{"formula": "gaseous Al(nPr)Cl", "case": "name: chloro(propyl)aluminium", "xc": "binary-encounter-Bethe (BEB) theory on Hartree-Fock orbitals with an ωB97M-V threshold", "remark": "not checked against measurements", "electron-impact TICS at 50 eV [Å²]": 14.0, "electron-impact TICS at 70 eV [Å²]": 14.5, "electron-impact TICS at 100 eV [Å²]": 13.8, "electron-impact TICS at 200 eV [Å²]": 10.6, "electron-impact TICS at 500 eV [Å²]": 6.04, "electron-impact TICS at 1000 eV [Å²]": 3.62}
{"formula": "surface-hydroxylated m-HfO2(-111) (2.3 OH_t and 2.3 OH_br per nm²)", "case": "O atom (bonded to C and Si, and to Hf of the surface; one of 2 alike) of intact adsorbed SiPh(OMe)3, adsorbed at an areal density of 0.76/nm²", "xc": "r2SCAN+rVV10", "r(O-C) [Å]": 1.44, "r(O-Si) [Å]": 1.73, "O–Hf(surf) bond length [Å]": 2.22, "height h above the top non-H atom of the adsorbate-free slab [Å]": 0.4}
{"formula": "beta-SiC", "case": "ruthenium substitutional on carbon, neutral charge state, defect density 1×10²⁰ cm⁻³", "xc": "r2SCAN + T-matrix and Boltzmann transport", "remark": "this method missed its lab check", "average phonon-defect scattering rate at 2 THz due to force-constant changes only [ns⁻¹]": 0.16, "average phonon-defect scattering rate at 3 THz due to force-constant changes only [ns⁻¹]": 0.87, "average phonon-defect scattering rate at 4 THz due to force-constant changes only [ns⁻¹]": 3.5, "average phonon-defect scattering rate at 6 THz due to force-constant changes only [ns⁻¹]": 230, "average phonon-defect scattering rate at 8 THz due to force-constant changes only [ns⁻¹]": 130, "average phonon-defect scattering rate at 12 THz due to force-constant changes only [ns⁻¹]": 110}
{"formula": "non-crystalline In–Ga–Zn oxide with [In]:[Ga]:[Zn] = 2:1:2", "case": "O atom (bonded to 4 In at 2.12 to 2.25 Å), no defects, quench #1", "xc": "DFT-r2SCAN", "remark": "such values missed their lab check; a learned potential made the glass", "¹⁷O C_Q [MHz]": 1.22, "EFG asymmetry parameter η": 0.81}
{"formula": "Si2N2O", "sg": "Cmc2_1", "case": "oxygen vacancy paired with the oxygen vacancy, charge -1, spin 1/2, about Cs symmetry, nucleus: O with 2 Si at 1.63 Å, 3.62 Å from the atom with the most spin", "xc": "DFT-HSE06", "¹⁷O HFC principal value Aii (lowest in magnitude) [MHz]": -1.68, "intermediate-magnitude principal value of the ¹⁷O hyperfine tensor [MHz]": -1.75, "¹⁷O A-tensor eigenvalue of largest magnitude [MHz]": -3.25, "core-polarization contribution to the ¹⁷O isotropic hyperfine coupling constant [MHz]": 0.31}
{"formula": "gas-phase bond fission of InH2(NH3) yielding InH(NH3) + H", "xc": "r2SCAN-D4//ωB97X-D3(BJ)", "remark": "not checked against measurements", "dissociation energy at 0 K [eV]": 1.77}
{"formula": "V single atom on pristine 1T-phase SnS2 monolayer, free-standing", "xc": "RPBE on r2SCAN+rVV10 geometries", "remark": "the same calculation in r2SCAN+rVV10 missed its lab check", "binding strength at the deepest site, measured from the isolated atom (positive if bound) [eV]": 6.23, "relative energy of the permeation transition state (reference: isolated atom) [eV]": -2.27}
{"formula": "bare Rh(111)", "case": "surface Rh atom (bonded to 9 Rh, and to Ti of the adsorbate; level with the adsorbate-free surface's top heavy atom) beside intact adsorbed TiF4, coverage 1.01 per nm²", "xc": "r2SCAN on r2SCAN+rVV10 geometries", "ground-state Bader charge of Rh [e]": -0.31, "Rh Bader charge (core-hole state, incl. hole charge) [e]": -0.39}
{"formula": "gaseous ZrPhCl2", "case": "name: dichloro(phenyl)zirconium", "xc": "ωB97M-V//ωB97X-D3(BJ)", "remark": "not checked against measurements", "ionization energy (adiabatic, cation rearranged) [eV]": 6.70}
{"formula": "an extra Ru atom in amorphous TiO2", "case": "charge +4, mean over cells", "xc": "DFT-r2SCAN", "remark": "a learned potential made the glass", "Bader charge of ruthenium (Ru) at the saddle point of the diffusion hop [e]": 1.77, "net spin moment at the transition state of migration [Bohr magnetons]": 1.3, "minimum Ru–neighbour separation at the saddle point of the migration path [Å]": 1.84, "distortion energy of the amorphous matrix at the saddle point for migration [eV]": 8.93}
{"formula": "surface obtained by adding 10.6 Cl atoms per nm² to bare W(110)", "case": "recoil ejection of Cl from the surface, individual trajectory of chlorine recoiling perpendicularly outward from the very top of the slab, initial kinetic energy 3.765 eV, 1 Cl–W bond to the surface, 0 K, 0.85 nm² cell", "xc": "r2SCAN molecular dynamics", "remark": "the fragment may still share charge with the slab where its flight was stopped", "magnetization integrated over the atomic spheres of the Cl at 13.37 fs [Bohr magnetons]": 0.00, "magnetization integrated over the atomic spheres of the Cl at 25.01 fs [Bohr magnetons]": 0.00, "magnetization integrated over the atomic spheres of the Cl at 41.28 fs [Bohr magnetons]": 0.00, "magnetization integrated over the atomic spheres of the Cl at 57.19 fs [Bohr magnetons]": 0.00, "magnetization integrated over the atomic spheres of the Cl at 79.39 fs [Bohr magnetons]": 0.00, "magnetization integrated over the atomic spheres of the Cl at 104.7 fs [Bohr magnetons]": 0.36}
{"formula": "reaction C2* → 2 C* on Mo/N-terminated β-Mo2N(001)", "xc": "rev-vdW-DF2", "remark": "this method missed its lab check; the saddle has no imaginary mode on a rigid slab; a lower path, on which other bonds change too, may exist", "barrier height from the adsorbed reactant to the transition state [eV]": 1.86}
{"formula": "wurtzite AlN with Ca on 16.7% of the cation sites and Si on 16.7% of the cation sites", "case": "(0001) film at 0% biaxial strain, one quasi-random Al32Ca8Si8N48 cell", "xc": "r2SCAN+rVV10", "mean net Bader charge of Al [e]": 2.49, "mean net Bader charge of Ca [e]": 1.43, "mean net Bader charge of Si [e]": 3.12, "mean net Bader charge of N [e]": -2.42}
{"formula": "C2H4* + O* -> CH2CH* + OH* on Mo (110)", "xc": "RPBE//rev-vdW-DF2", "remark": "not checked against measurements", "reaction energy at infinite separation of the adsorbed species [eV]": 0.69}
{"formula": "diamond cubic Si", "case": "single vacancy paired with a single vacancy, net spin moment: 1 μB for charge -1, 0 μB for charge -2", "xc": "DFT-r2SCAN", "remark": "the spin is unsure; may be a broken-symmetry spin state; such energies were too low in their lab check", "vertical photoionization energy for electron emission from charge state -2 [eV]": 0.18, "vertical emission energy for recombination of a valence band hole with the defect in charge state -2 [eV]": 0.60}
{"formula": "SiH2F2* → SiH2F* + F* on the Si-terminated tetragonal MoSi2(112) surface", "xc": "r2SCAN+rVV10//rev-vdW-DF2", "remark": "the same calculation in rev-vdW-DF2 missed its lab check", "barrier height from the adsorbed reactant to the transition state [eV]": 0.78, "Ea,app (from the gas-phase reactant) [eV]": 0.51}
{"formula": "gas-phase reaction Ti(NH2)3(NMe2) → Ti(NH2)3 + NMe2", "xc": "a collision-limit estimate on ωB97M(2)//PBE0-D3(BJ)", "remark": "not checked against measurements", "log10 k∞ (s⁻¹), upper bound, 200 °C": -16.1, "log10 k∞ (s⁻¹), upper bound, 300 °C": -9.9, "log10 k∞ (s⁻¹), upper bound, 400 °C": -5.6}
{"formula": "elementary step SiH2I2* + * → SiH2I* + I* on Cu(111)", "xc": "harmonic transition-state theory on optB88-vdW//rev-vdW-DF2", "remark": "the same calculation in rev-vdW-DF2 missed its lab check on barriers; an adsorbate has partly split; it probably has a faster way to split", "log10 of the forward rate constant in s⁻¹ at 200 °C": 12.1, "log10 of the forward rate constant in s⁻¹ at 300 °C": 12.2, "log10 of the forward rate constant in s⁻¹ at 400 °C": 12.2}
{"formula": "non-crystalline In–Ga–Zn oxide with [In]:[Ga]:[Zn] = 1:1:2", "case": "Zn atom (with a share of the trapped electrons; neighbours O at 1.96, 1.99 and 2.48 Å; nearest metal Zn at 2.40 Å; 1.63 Å from the defect) at an O vacancy (charge 0; the missing O was bonded to 1 In, 1 Ga and 2 Zn; nearest metals Zn at 1.6 Å, Zn at 1.7 Å, In at 2.1 Å, Ga at 2.9 Å and Ga at 3.7 Å)", "xc": "LAK ΔSCF on r2SCAN geometries", "remark": "not checked against measurements; a learned potential made the glass; includes a lasting rearrangement of the glass", "XPS chemical shift ΔEb of the Zn 2p level relative to its mean in the defect-free film [eV]": 0.12}
{"formula": "hexagonal La2O3", "sg": "P-3m1", "case": "lanthanum vacancy, spin state with total moment 1 μB for defect charge 0 and 0 μB for defect charge -1, metastable form of the defect at charge 0", "xc": "DD-r2SCAN", "remark": "the same atoms are lower as another defect; such values missed their lab check", "effective phonon energy ħΩ in charge state 0, along the 0/-1 configuration coordinate [meV]": 21, "reorganization energy in charge state -1, from the optimized geometry of charge state 0 [eV]": 1.24, "S (q = -1, from the q = 0 geometry)": 42, "effective phonon energy ħΩ in charge state -1, along the 0/-1 configuration coordinate [meV]": 25, "emission linewidth at 0 K for electron capture by the 0 charge state [eV]": 0.47}
{"formula": "hydrogenated amorphous silicon, with 10% H (modelled as H12Si108)", "case": "reaction Si-Si + NH3 → Si-NH2 + H-Si of one molecule with one Si-Si bond, at one 2.36 Å bond picked as typical, with the attacked Si bonded to 4 Si, and the leaving Si to 4 Si at angles of 88°, 102° and 111° to the bond, before the molecule comes", "xc": "r2SCAN+rVV10", "remark": "a learned potential made the glass", "Bader charge on the attacked Si atom [e]": 0.00, "partial charge (Bader) on the leaving Si [e]": 0.04}
{"formula": "amorphous indium-gallium oxide (1:1 In:Ga)", "case": "Ga atom (bonded to 4 O at 1.84 to 1.91 Å), no defects, quench #2", "xc": "DFT-r2SCAN", "remark": "such values missed their lab check; a learned potential made the glass", "⁷¹Ga NMR quadrupolar coupling parameter C_Q [MHz]": 12.4, "EFG asymmetry parameter η": 0.65}
{"formula": "amorphous SiO2 with 4.1 OH per nm²", "case": "reaction Ru(tmm)(CO)3 → Ru(tmm)(CO)2* + CO (Ru(tmm)(CO)3 = tricarbonyl(trimethylenemethane)ruthenium) at a full inhibitor layer of trimethoxy(phenyl)silane (bound by SiPh(OMe)3 + H* → SiC8H11O2* + CH4O; 2.1 per nm²), 1.45 nm² cell", "xc": "optB88-vdW//r2SCAN+rVV10", "remark": "not checked against measurements; one patch of a glass that a learned potential made; the slab has a lower form", "transition-state level, with the zero of energy at the separated reactants [eV]": 1.60, "transition-state energy relative to the adsorbed state [eV]": 2.45, "ETS(inhibited) − ETS(uninhibited), each at its best site [eV]": 0.90, "reaction energy from the separated reactants to the adsorbed products [eV]": 1.26, "E(separated products) − E(separated reactants) [eV]": 1.50}
{"formula": "non-crystalline In–Ga–Zn oxide with [In]:[Ga]:[Zn] = 3:1:1", "case": "In atom (bonded to 5 O at 2.07 to 2.27 Å), no defects, quench #2", "xc": "HSE06 on r2SCAN geometries", "remark": "such values missed their lab check, which had only other elements; a learned potential made the glass", "quadrupole coupling constant C_Q of ¹¹⁵In [MHz]": 315}